Simulation summary

TaNbS$_{5}$ (space group C2) | GGA-PBEsol | energy of mixing from Ta2S5 and Nb2S5 in the C2/c structure -0.744 meV/atom
CoNiSi$_{2}$ (0 0 1) (space group P2$_{1}$), 13.3 Å thick film | vdW-DF2 | density of states within about 0.2 eV of the Fermi level 0.473 states/eV per atom
ordered Ge$_{0.5}$Si$_{3}$Sn$_{0.5}$C$_{3}$ (space group Cm), neutral Sn interstitial, 28-atom supercell, referenced to the pure elements | r²SCAN+SOC (remark: doubtful: it includes the strain energy of another functional's geometry) | formation energy 9.87 eV
Pd3Au4Bi (space group I4/mmm), Ag substituting for Pd (next to 8 Au and 4 Pd), 1 in 15 | r2SCAN meta-GGA | density of states within about 0.4 eV of the Fermi level 0.392 states/eV per atom
ordered Mg$_{0.5}$Zn$_{0.5}$Se$_{0.75}$Te$_{0.25}$ (0 1 0) (space group Cm), 10.4 Å thick film | HSE06 hybrid DFT | surface energy 0.38 J/m2
Ag$_{4}$CuIn (1 1 0) (space group P4/mmm), 4.2 Å thick film | HSE06 hybrid DFT | calculated band gap 0.00 eV
ordered W$_{0.75}$Mo$_{0.25}$Si$_{2}$ (space group Cmmm) | r2SCAN meta-GGA | formation energy -0.34 eV/atom
Sc$_{2}$InF$_{7}$ (space group Cmmm), neutral vacant F site (site 1 of 3), 30-atom supercell | HSE06 hybrid DFT | mean outward shift of the defect site's first shell of neighbours 0.128 Å | largest shift of a host atom 0.230 Å
ordered Hf$_{2.5}$Zr$_{0.5}$C$_{2}$N (space group P3m1), P-on-C substitution (site 1 of 4), 1/16 substitution | r²SCAN+SOC (remark: doubtful: it includes the strain energy of another functional's geometry) | substitution energy 1.79 eV
HfNbZn$_{2}$ (space group P4/mmm), neutral vacant Zn site, 32-atom supercell | r²SCAN+D3(BJ)-ATM+SOC | density of states within about 0.4 eV of the Fermi level 0.628 states/eV per atom
RuNiCuAl2 (space group I4mm), (110) surface, 6.3 Å film | r2SCAN meta-GGA | work function 4.77 eV
SC16 GaAs, Te-on-Ga substitution, 1/32 substitution | rev-vdW-DF2 (remark: doubtful: it includes the strain energy of another functional's geometry) | substitution energy 1.25 eV
AgCuF$_{6}$ (11$\bar{2}$0) (space group R$\bar{3}$), 7.9 Å thick film | GGA-PBEsol | electron affinity 8.81 eV
CaFe$_{2}$Si$_{2}$ (space group Fmmm) | GGA-PBEsol | magnetic moment 0.27 μB/atom
NbNi$_{2}$Al (space group P6$_{3}$/mmc), Ga-on-Al substitution, 1/8 substitution | HSE06 hybrid DFT | density of states within about 0.4 eV of the Fermi level 0.380 states/eV per atom
Sr$_{3}$Pd$_{3}$Si (space group P$\bar{1}$), neutral Si interstitial, 28-atom supercell | r2SCAN meta-GGA | density of states within about 0.4 eV of the Fermi level 0.458 states/eV per atom